Calculated properties

* MgInBi (F-43m): HSEsol (remark: doubtful: the gap is so narrow that the bands may be crossed or inverted) theoretical smallest direct gap 0.019 eV
* tetragonal Tl2TeCl4I2 (I4/m): HSE06 hybrid DFT formation energy -0.7 eV/atom
* orthorhombic ordered TaW1.5Mo1.5 (Pmm2), O(i)⁰ center, 32-atom cell: DFT (PBEsol) density of states within about 0.4 eV of the Fermi level 0.489 states/eV per atom
* monoclinic Ga7P3Sb4 (Cm), V(P)⁰ center (site 3 of 3), 42-atom cell, from the pure elements: r²SCAN+D3(BJ)-ATM (remark: doubtful: it includes the strain energy of another functional's geometry) formation energy 2.5 eV